At the r2SCAN meta-GGA level, Mg2MnPd8 (space group No. 12) shows a magnetization M of 0.0 Bohr magnetons per atom. At the r2SCAN+U level, Cs3F9NpRb2 (space group No. 164) shows a magnetization M of 0.2 Bohr magnetons per atom. At the r2SCAN+U level, Ac2IrMnO8 (space group No. 2) shows a magnetization M of 0.0 Bohr magnetons per atom. At the r2SCAN meta-GGA level, UCo3 (space group R-3m) shows a magnetization M of 0.3 Bohr magnetons per atom. According to r2SCAN meta-GGA, YNbSi (space group P4/nmm) has a magnetization M of 0.2 Bohr magnetons per atom. According to r2SCAN meta-GGA, Ce2HfN5Nb (space group No. 36) has a magnetization M of 0.0 Bohr magnetons per atom. According to r2SCAN meta-GGA, La2PtRhSi4 (space group No. 38) has a magnetization M of 0.1 Bohr magnetons per atom. According to r2SCAN+rVV10, CaSb3Ti (space group No. 57) has a magnetization M of 0.0 Bohr magnetons per atom. At the r2SCAN meta-GGA level, GeRu2Zn (space group No. 123) shows a magnetization M of 0.2 Bohr magnetons per atom. At the r2SCAN+U level, Ac2MnNiO6 (space group No. 12) shows a magnetization M of 0.5 Bohr magnetons per atom. According to r2SCAN+rVV10, CsNpPbTe3 (space group No. 11) has a magnetization M of 0.7 Bohr magnetons per atom. At the r2SCAN+U level, K3NpMo2O10 (space group P-1) shows a magnetization M of 0.0 Bohr magnetons per atom.